With LAK on r2SCAN geometries, we obtain for an In atom (bonded to 5 O; to 6 O without the defect; 2.98 Å from the defect) at interstitial H (charge -1; as H on metal; nearest metals In at 1.8 Å, In at 1.9 Å, Zn at 2.9 Å, In at 3.0 Å and In at 3.2 Å) in amorphous In-Zn-O with In:Zn = 2:1 (remark: such values missed their lab check, which had only other elements; a learned potential made the glass; usually not the lowest form at this charge) a ¹¹⁵In NQCC (C_Q) of -145 MHz.
With LAK on r2SCAN geometries, we obtain for an In atom (bonded to 6 O; 2.86 Å from the defect) at interstitial H (charge -1; as a hydroxyl; nearest metals In at 2.5 Å, In at 2.5 Å, In at 2.6 Å, In at 2.9 Å and In at 2.9 Å) in amorphous In-Zn-O with In:Zn = 5:1 (remark: such values missed their lab check, which had only other elements; a learned potential made the glass; the structure isn't a minimum in HSE06; it may ionize in a larger cell; metals trap two of the electrons, and in HSE06 such forms are almost never as stable as charge +1; includes a lasting rearrangement of the glass) a ¹¹⁵In NQCC (C_Q) of 388 MHz.
Calculations on an In atom (bonded to 6 O; to 5 O without the defect; 3.85 Å from the defect) at an O vacancy (charge 0; the missing O was bonded to 2 In and 2 Ga; nearest metals In at 1.7 Å, Ga at 1.7 Å, In at 2.1 Å, Ga at 2.9 Å and Ga at 3.6 Å) in amorphous In-Ga-O with In:Ga = 2:1 with HSE06 on r2SCAN geometries (remark: such values missed their lab check, which had only other elements; a learned potential made the glass; includes a lasting rearrangement of the glass) yield a ¹¹⁵In NQCC (C_Q) of 115 MHz.